| Formula | Symmetry | Method | Calculated electronic band gap [eV] |
|---|---|---|---|
| NaLi2Ba3SbBi2 | Amm2 | hybrid DFT (HSE06) | 1.2 |